Simulation summary

We ran r²SCAN on HSE06 geometries on Al on C's site next to Be on C's site in C (space group Fd-3m) (charge 0, spin 1/2, about Cs symmetry, nucleus: C with 3 C at 1.50 to 1.51 Å and 1 Al at 1.97 Å, with the most spin) (remark: in a test radical the isotropic part was over 25% off the all-electron value) and found that its isotropic ¹³C hyperfine coupling constant is 81.0 MHz and its axial component b of the carbon-13 hyperfine tensor (A∥ = a + 2b) is 37.5 MHz.
We ran r²SCAN on HSE06 geometries on Ca$_{\mathrm{Si}}$ in 4H-SiC (space group P6$_3$mc) (4H polytype, charge +1, spin 3/2, on the quasi-cubic site of Si, about Cs symmetry, nucleus: C with 4 Si at 1.88 to 1.89 Å, 2.86 Å from the atom with the most spin, mean of 2 alike) (remark: a state with opposed spins is lower; the ground state is unsure; in a test radical the isotropic part was over 25% off the all-electron value) and found that its isotropic ¹³C hyperfine coupling constant is 5.82 MHz and its axial component b of the carbon-13 hyperfine tensor (A∥ = a + 2b) is 2.15 MHz.